First-principles data

Crystal & Space group & Case & Theory & Remark & net magnetic moment μ [μB per atom] & measured \\
\hline
SnV4Ge5 & Imm2 & on the lattice of SnSi4Ge5 & LDA & - & 0.00 & - \\
CoHg5O6 & P3m1 & - & LDA & - & 0.28 & - \\
Co2GeSi & P4/mmm & - & PBE & - & 0.25 & - \\
rutile molybdenum(IV) oxide & No. 136 & - & PBEsol & - & 0.63 & - \\
trititanium aluminide (Ti$_{3}$Al) & No. 225 & - & LDA & - & 0.21 & - \\
CrGaF$_{5}$ & No. 71 & under biaxial strain of +3% in the (010) plane & PBEsol & - & 0.57 & - \\
Fe$_{2}$Mn & No. 139 & ε_[110] = -1.5%, uniaxial & PBEsol & doubtful & 0.70 & - \\
cobalt diiodide (CoI$_{2}$) & No. 12 & - & r²SCAN+rVV10 & doubtful: the cell's symmetry or starting geometry may have kept it from a lower structure & 0.00 & - \\
diiron silicide (Fe$_{2}$Si) & No. 194 & at 6 GPa & LDA & - & 0.68 & - \\
Co$_{2}$FeAl & No. 65 & Cmmm ordering, 50% unlike pairs & PBEsol & - & 1.25 & Co2FeAl (Fm-3m): saturation moment per atom = 1.38 μB (at 4.2 or 5 K) \\
CoSn & No. 221 & - & PBEsol & - & 0.30 & - \\
CoAg$_{2}$Cu & No. 25 & - & PBEsol & - & 0.40 & - \\
MnIn$_{4}$ & No. 229 & - & SCAN & - & 0.00 & - \\
SbVP$_{2}$Cl$_{2}$ & No. 187 & - & PBE & doubtful & 0.05 & - \\
Fe$_{2}$CoNi & No. 47 & - & PBE & - & 1.81 & - \\
MnFeAu2 & Pmmm & on the lattice of MnFePt2 & PBEsol & - & 0.00 & - \\